Simulation summary

Task: estimate the DD-PBE0 on HSE06 geometries result for a N interstitial defect in α-Al2O3 [R-3c] (charge 0, spin 1/2, about C1 symmetry, nucleus: Al with 5 O at 1.80 to 2.00 Å and 1 N at 2.04 Å, 2.04 Å from the atom with the most spin) (remark: the isotropic part lacks core polarization).
Answer: isotropic ²⁷Al hyperfine coupling a 45.8 MHz and axial ²⁷Al hyperfine coupling b (A∥ = a + 2b) 7.13 MHz

Q: What does PBEsol on HSE06 geometries give for a defect pair of a H interstitial defect and an Al vacancy in wurtzite AlN (charge -1, spin 1/2, about Cs symmetry, nucleus: Al with 4 N at 1.87 to 1.93 Å, 1.87 Å from the atom with the most spin, mean of 2 alike) (remark: the isotropic part lacks core polarization)?
A: The isotropic ²⁷Al hyperfine coupling a is -19.4 MHz and the axial ²⁷Al hyperfine coupling b (A∥ = a + 2b) is 0.68 MHz.